DFT results

We ran RPBE ΔSCF on r2SCAN+rVV10 geometries on a Si atom (in C2H6ClSi; bonded to 2 C and Cl, and to 3 Cu of the surface) of reacted SiMe2Cl2 (split into C2H6ClSi (on Cu) and Cl (on Cu)) on adsorbate-free Cu (111) facet (adsorption density 1.14 nm⁻²) (remark: its lab check passed, but had no case like this; other products may be lower) and found that its binding energy of the Si 2p3/2 photoemission line (zero at the Fermi level, calibrated using one measured line) is 100.37 eV. We ran PBEsol ΔSCF on r2SCAN+rVV10 geometries on a surface Si atom (bonded to O and 2 Si, and to S of the adsorbate; 1.4 Å below the adsorbate-free surface's top heavy atom) beside adsorbed atomic S on Si(100)-(2×1), with one OH and one H on each dimer, and every OH on the same side of the row (coverage 0.85 per nm²) (remark: its lab check passed, but had no case like this; a bond of the surface opens) and found that its binding energy Eb of the silicon 2p3/2 level with respect to the vacuum level of the surface without adsorbates (calibrated to one measured line) is 105.04 eV and its XPS chemical shift of Si 2p3/2 from the substrate component is 1.33 eV. When a surface Si atom (bonded to 3 N, and to O of the adsorbate; 1.5 Å below the adsorbate-free surface's top heavy atom) beside reacted W(CO)6 (turned into C6H2NO6W (with NH2 from the slab, on Si)) on β-Si3N4(0001) (6.0 NH2/nm², 6.0 NH/nm²) (adsorption density 0.67 nm⁻²) is calculated with PBEsol ΔSCF on r2SCAN+rVV10 geometries (remark: its lab check passed, but had no case like this; other products may be lower), the binding energy Eb of the silicon 2p3/2 level with respect to the vacuum level of the surface without adsorbates (calibrated to one measured line) is 105.19 eV and the XPS chemical shift of Si 2p3/2 from the substrate component is 0.64 eV. We ran PBEsol ΔSCF on r2SCAN+rVV10 geometries on a Si atom (in C2H6ClSi; bonded to 2 C and Cl, and to O of the surface) of the adsorbed product of the step O-H* + SiMe3Cl → O-SiMe2Cl* + CH4 on amorphous SiO2 bearing 4.1 OH groups per square nanometer (adsorption density 0.69 nm⁻²) (remark: its lab check passed, but had no case like this; one small patch, and a learned potential made the glass; the surface is metastable, as it has a lower form; the product may have lower forms) and found that its binding energy Eb of the silicon 2p3/2 level with respect to the vacuum level of the surface without adsorbates (calibrated to one measured line) is 107.70 eV and its XPS chemical shift of Si 2p3/2 from the substrate component is -0.89 eV. When a surface Si atom (bonded to 4 Ni and Si, and to N of the adsorbate; level with the adsorbate-free surface's top heavy atom) beside intact adsorbed HNEt2 on bare NiSi(010), in the setting Pnma, whose b is the shortest axis (coverage 0.89 per nm²) is calculated with PBEsol ΔSCF on r2SCAN+rVV10 geometries (remark: its lab check passed, but had no case like this; the thin slab distorts; the surface is metastable, as it has a lower form), the binding energy of the Si 2p3/2 photoemission line (zero at the Fermi level, calibrated using one measured line) is 99.98 eV and the XPS chemical shift of Si 2p3/2 from the substrate component is 0.21 eV. We ran RPBE ΔSCF on r2SCAN+rVV10 geometries on a Si atom (in C6H16NSi; bonded to 2 H and N, and to Co and Si of the surface) of reacted SiH3(NiPr2) (split into C6H16NSi (on Co and Si) and H (on Co and Si)) on clean CoSi2(111) with the surface stacking sequence Si/Co/Si (adsorption density 0.91 nm⁻²) (remark: its lab check passed, but had no case like this; other products may be lower) and found that its binding energy of the Si 2p3/2 photoemission line (zero at the Fermi level, calibrated using one measured line) is 99.88 eV and its XPS chemical shift of Si 2p3/2 from the substrate component is 0.38 eV. When a Si atom (in SiH; bonded to H, and to 4 Mo of the surface) of reacted SiH4 (split into SiH (on Mo) and 3 × H (on Mo)) on adsorbate-free Mo (110) facet (adsorption density 0.89 nm⁻²) is calculated with r2SCAN ΔSCF on r2SCAN+rVV10 geometries (remark: its lab check passed, but had no case like this; other products may be lower), the binding energy of the Si 2p3/2 photoemission line (zero at the Fermi level, calibrated using one measured line) is 98.90 eV. When a Si atom (in C2H7Si; bonded to H and 2 C, and to O of the surface) of reacted SiHMe3 (split into C2H7Si (on Al and O) and CH3 (on Al)) on Al2O3(0001) (α phase, clean surface) (adsorption density 0.73 nm⁻²) is calculated with HSE06 ΔSCF on r2SCAN+rVV10 geometries (remark: its lab check passed, but had no case like this; other products may be lower), the binding energy Eb of the silicon 2p3/2 level with respect to the vacuum level of the surface without adsorbates (calibrated to one measured line) is 106.88 eV.